Simulation summary

Crystal	Space group	Theory	Theoretical band gap [eV]	measured
Gd2 O4 Sr1	Pnma, No. 62	DFT-HSE06	5.0	-
Hf7 O16 Sr2	R-3, No. 148	DFT-HSE06	6.1	-
ordered ZnTe0.5Se0.5	P-4m2, No. 115	r2SCAN+rVV10	1.5	ZnTe0.5Se0.5 (alloy, F-43m): band gap 2.3 eV
B1 Cu2 In1 S4	I-4, No. 82	DFT-HSE06	2.5	-